Calculated properties

La₁₂Mo₁₁O₃₆ (space group P-1) / r2SCAN+U / min(E_non-FM) − EFM: -75 meV per magnetic atom